Simulation summary

Crystal & System & Method & Remark & Result \\
\hline
amorphous InGaZnO4 with 6.9 OH per nm² & reaction O-H* + SnCl4 → O-SnCl3* + HCl (first ligand exchange), 1.16 nm² cell & HSE06-D3(BJ)//r²SCAN+rVV10 & not checked against measurements; one patch of a glass that a learned potential made; other bonds change too & ΔE from infinitely separated reactants to infinitely separated products -0.74 eV \\
step HCOOH* + F* → HCOO* + HF* on Rh(111) with a preadsorbed F coverage of 9.9 nm⁻² & surface cell area 1.01 nm² & r²SCAN+rVV10//rev-vdW-DF2 & not checked against measurements; an adsorbed state may be short-lived; the slab's lower magnetic state isn't used & energy change of the surface reaction, each species adsorbed on its own -0.74 eV \\
Si$_{28}$B$_{6}$P$_{4}$O$_{75}$ glass (a borophosphosilicate with Si, B and P in the atomic proportions 14:3:2) & reaction P-O + CH3OH → P-OCH3 + H-O of one molecule with one P-O bond, local environment of one typical 1.59 Å bond: 4 O around the attacked P, 1 P and 1 Si around the departing O, with a 129° bond angle at the latter & PBE0-D3(BJ) on r²SCAN+rVV10 geometries & the same calculation in r2SCAN+rVV10 missed its lab check on reaction energies; the glass is a bond-switching model & energy change on reaction, starting from the free gas and the gas-free glass (negative when favoured) 0.14 eV \\
HfO$_{2}$(-111) (monoclinic, chlorinated surface, 9.2 Cl/nm²) & ligand transfer Cl* + HBr → Br* + HCl, which hands Br to a top Hf atom (originally bonded to 4 O and 3 Cl), 1.31 nm² surface cell & RPBE//r²SCAN+rVV10 & not checked against measurements; a far lower form of the product probably exists; includes the strain of a crowded layer & ΔE$_{r}$ from isolated reactants to desorbed products 0.11 eV; ΔE from separated reactants to adsorbed products, prior to desorption 0.14 eV; desorption energy of the product molecule -0.03 eV \\
reaction HfCp2Cl2* + H* → HfCpCl2* + CpH* on Hf/N-terminated HfN(100) & - & optB88-vdW//rev-vdW-DF2 & this method puts whole depositions too far uphill & energy change of the surface reaction, each species adsorbed on its own -0.91 eV \\
reaction NiO(tmeda)* → NiO* + tmeda* on Ni(111) & tmeda: tetramethylethylenediamine & r²SCAN+rVV10//rev-vdW-DF2 & this method puts whole depositions too far uphill & energy change of the surface reaction, each species adsorbed on its own 1.05 eV \\
the reaction Al(N(CH3)2)3Br* → Al(N(CH3)2)2Br* + N(CH3)2* on Al-terminated D023-ZrAl3(110) & - & rev-vdW-DF2 & this method puts whole depositions too far uphill & energy change of the surface reaction, each species adsorbed on its own -1.27 eV \\
clean SrO-terminated (001) surface of tetragonal SrTiO$_{3}$ & etch step SOCl2(g) → Cl (on 4 Sr) + SOCl (on 1 O and 3 Sr), with the surface's Ti-O, Sr-O, Sr-O and Sr-O parted (SOCl2 breaking its S-Cl bond), 1.21 nm² surface cell & rev-vdW-DF2//r²SCAN+rVV10 & not checked against measurements & ΔE from the separated reactants to the product -4.61 eV \\
surface reaction SiH$_{2}$Cl$_{2}$* → SiHCl$_{2}$* + H* over PtSi(011), Si-terminated, axes b < a < c, with a preadsorbed F density of 5.1 per nm² & surface cell area 1.58 nm² & r²SCAN+rVV10//rev-vdW-DF2 & not checked against measurements & energy change of the surface reaction, each species adsorbed on its own -0.12 eV \\
reaction ZrF4* + Si* → ZrF3* + SiF* on Si-terminated ZrSi2(021) (axes c < a < b) & - & rev-vdW-DF2 & this method puts whole depositions too far uphill & energy change of the surface reaction, each species adsorbed on its own -0.22 eV \\
α-cristobalite SiO$_{2}$(101) slab with 4.9 single Si–OH groups per square nanometer of surface & reaction Ge-O-H* + ZnEt2 → Ge-O-ZnEt* + C2H6 (next cycle's ligand exchange; following O-H* + GeCl4 → O-GeCl3* + HCl and then O-GeCl3* + H2O → O-GeCl2(OH)* + HCl and then O-GeCl2(OH)* + H2O → O-GeCl(OH)2* + HCl and then O-GeCl(OH)2* + H2O → O-Ge(OH)3* + HCl; the grafted Ge is bonded to one O of the surface), 1.63 nm² supercell & r²SCAN+rVV10 & not checked against measurements; other bonds change too & ΔE from infinitely separated reactants to infinitely separated products -1.55 eV; reaction energy ΔE$_{r}$ before product desorption, referenced to the separated reactants -1.87 eV; desorption energy of the gaseous byproduct 0.33 eV \\
β-PbF$_{2}$ (111) surface & ligand transfer F* + SiCl2(CH3)2 → Cl* + SiFCl(CH3)2, which hands Cl to a top Pb atom (originally bonded to 7 F), 1.35 nm² surface cell & r²SCAN+rVV10 & not checked against measurements; may include a rearrangement of the surface & reaction energy from the deepest bound state found to the separated products 0.63 eV \\
decomposition of adsorbed CH$_{3}$OH to adsorbed CH$_{3}$ and adsorbed OH on Si/Ti-terminated Ti$_{5}$Si$_{3}$(0001) & - & r²SCAN+rVV10//rev-vdW-DF2 & not checked against measurements; run without spin, with rev-vdW-DF2's change with spin added; the program warned about an electronic state & energy change of the surface reaction, each species adsorbed on its own -3.39 eV \\
hydroxyl-covered (0001) face of hexagonal La$_{2}$O$_{3}$ with an areal density of 10.0 OH nm⁻² & reaction O-H* + WF6 → O-WF5* + HF (first ligand exchange), 1.20 nm² surface cell & HSE06-D3(BJ)//r²SCAN+rVV10 & not checked against measurements; other bonds change too & reaction energy after desorption of the gaseous product, relative to the separated reactants -2.62 eV; energy of the adsorbed products relative to the separated reactants, before desorption -3.20 eV; desorption energy E$_{des}$ (gaseous product) 0.58 eV \\
CHCHCCHO* + O* → CHCHCCO* + OH* on Ir(100) & - & RPBE//rev-vdW-DF2 & not checked against measurements & energy change of the surface reaction, each species adsorbed on its own -0.22 eV \\
reaction Ru(acac)2(CO)2* + H* → Ru(acac)(CO)2* + Hacac* on Al/Ru-terminated RuAl(110) & Hacac: acetylacetone (enol), acac: acetylacetonate & rev-vdW-DF2 & this method puts whole depositions too far uphill & energy change of the surface reaction, each species adsorbed on its own -0.82 eV \\
non-crystalline La$_{2}$Si$_{2}$O$_{7}$ & reaction Si-O + NH3 → Si-NH2 + H-O of one molecule with one Si-O bond, averaged over 2 representative bonds & r²SCAN+rVV10 & this method missed its lab check on reaction energies; a learned potential made the glass; the search is unsure in glasses with a metal; at some sites the attacked bond doesn't fully break; at some sites it includes a lasting rearrangement of the glass & energy change on reaction, starting from the free gas and the gas-free glass (negative when favoured) 0.94 eV \\
CH$_{3}$Cl* → CH$_{3}$* + Cl* on θ-CuAl$_{2}$(101) (Al/Cu-terminated) & - & RPBE//rev-vdW-DF2 & not checked against measurements & energy change of the surface reaction, each species adsorbed on its own -1.68 eV \\
non-crystalline Zn$_{2}$SiO$_{4}$ & reaction Si-O + CH3OH → Si-OCH3 + H-O of one molecule with one Si-O bond, local environment of one typical 1.66 Å bond: 4 O around the attacked Si, 2 Si and 1 Zn around the leaving O, whose remaining bonds make 120° and 121° with that bond & PBE0-D3(BJ) on r²SCAN+rVV10 geometries & the same calculation in r2SCAN+rVV10 missed its lab check on reaction energies; a learned potential made the glass; other bonds change too; the search is unsure in glasses with a metal; includes a lasting rearrangement of the glass & energy change on reaction, starting from the free gas and the gas-free glass (negative when favoured) 2.31 eV \\
surface reaction Al(C$_{2}$H$_{5}$)$_{2}$_ads → Al(C$_{2}$H$_{5}$)_ads + C$_{2}$H$_{5}$_ads on NiAl(100), Al termination & - & optB88-vdW//rev-vdW-DF2 & this method puts whole depositions too far uphill & energy change of the surface reaction, each species adsorbed on its own -0.87 eV \\
bare monoclinic ZrO2(-111) & reaction WF5* → WF4* + F* (further dissociation; following WF6 → WF5* + F*; the grafted W is bonded to two O of the surface), 1.33 nm² cell & r²SCAN+rVV10 & not checked against measurements & reaction energy ΔE -0.08 eV; reaction energy to the product, at the best site found -0.76 eV \\
hydroxylated β-Ga$_{2}$O$_{3}$(010) with a terminal-OH coverage of 5.8 per nm² and a bridging-OH coverage of 5.8 per nm² & reaction O-H* + In(acac)3 → O-In(acac)2* + Hacac (first ligand exchange), 1.37 nm² surface cell & rev-vdW-DF2//r²SCAN+rVV10 & not checked against measurements & reaction energy after desorption of the gaseous product, relative to the separated reactants -0.76 eV; energy of reaction from isolated reactants to isolated products, at the best site identified -0.98 eV; energy of the adsorbed products relative to the separated reactants, before desorption -1.32 eV; desorption energy E$_{des}$ (gaseous product) 0.56 eV \\
formation of MoF$_{4}$* and HF* from MoF$_{5}$* and H* on the (001) facet of β-Mo$_{2}$N terminated by both molybdenum and nitrogen & - & rev-vdW-DF2 & this method puts whole depositions too far uphill & energy change of the surface reaction, each species adsorbed on its own 1.09 eV \\
CO$_{2}$(ads) → CO(ads) + O(ads) on HfSi(210) (Si termination, b < c < a setting) & - & rev-vdW-DF2 & not checked against measurements & energy change of the surface reaction, each species adsorbed on its own -1.05 eV \\
hydrogenated amorphous silicon carbide (SiC:H) with 42% H (modelled as Si40C44H60) & reaction Si-C + HCl → Si-Cl + H-C of one molecule with one Si-C bond, at one 1.95 Å bond picked as typical, with the attacked Si bonded to 1 H and 3 C, and the leaving C to 4 Si at angles of 108°, 109° and 110° to the bond & r²SCAN+rVV10 & this method missed its lab check on reaction energies; the glass is a bond-switching model & energy change on reaction, starting from the free gas and the gas-free glass (negative when favoured) -0.24 eV \\
the reaction Rh(CO)2* → Rh(CO)* + CO* on Al/Rh-terminated RhAl(110) precovered with 5.9 Al(CH3) per nm² & 1.01 nm² cell & optB88-vdW//rev-vdW-DF2 & this method puts whole depositions too far uphill; the layer rearranges into a higher form than its reference, and a lower one may exist & energy change of the surface reaction, each species adsorbed on its own -0.59 eV \\
reaction Al(CH3CH(CH2)CH3)3Cl* + Cu* → Al(CH3CH(CH2)CH3)2Cl* + Cu(CH3CH(CH2)CH3)* on Al/Cu-terminated η2-CuAl(001) (axes b < c < a) & - & r²SCAN+rVV10//rev-vdW-DF2 & this method puts whole depositions too far uphill & energy change of the surface reaction, each species adsorbed on its own -1.04 eV \\
a-SiO_x with x = 1.5 (simulation cell: Si$_{44}$O$_{66}$) & reaction Si-Si + HCl → Si-Cl + H-Si of one molecule with one Si-Si bond, one typical bond, r = 2.31 Å, attacked Si with CN_O = 1 and CN_Si = 3, leaving Si with CN_O = 3 and CN_Si = 1, leaving-atom angles to the bond 105°/111°/116° & r²SCAN on r²SCAN+rVV10 geometries & the same calculation in r2SCAN+rVV10 missed its lab check on reaction energies; the glass is a bond-switching model & energy change on reaction, starting from the free gas and the gas-free glass (negative when favoured) 0.38 eV \\
dissociation of adsorbed CH$_{3}$OH to adsorbed CH$_{2}$OH and H on Mo(110) with 2.3 preadsorbed acetylacetonate ligands per nm² & 1.75 nm² cell, acac: acetylacetonate & rev-vdW-DF2 & not checked against measurements; the layer has a lower arrangement that the search missed & energy change of the surface reaction, each species adsorbed on its own -0.12 eV \\
(0001) surface of AlN, hydrogen-terminated away from the reaction site & reaction GaCl(g) + NH2* → NH(GaHCl)* (insertion in a surface bond) at a surface Al atom, H on 3 of every 4 surface atoms, including a neighbouring Al, 1.00 nm² slab cell & ωB97M-V//r²SCAN+rVV10 & not checked against measurements; other bonds change too; the surface rearranged as it relaxed & ΔE$_{rxn}$ from the separated reactants to the product -1.65 eV \\
reaction Sc(acac)3* + H* → Sc(acac)2* + Hacac* on Sc/Si-terminated ScSi(010) (axes c < a < b) & Hacac: acetylacetone (enol), acac: acetylacetonate & RPBE//rev-vdW-DF2 & this method puts whole depositions too far uphill & energy change of the surface reaction, each species adsorbed on its own 0.09 eV \\
decomposition of surface-bound OOH to surface-bound OH and oxygen adatom on Pt(111) & - & RPBE//rev-vdW-DF2 & not checked against measurements & energy change of the surface reaction, each species adsorbed on its own -1.57 eV \\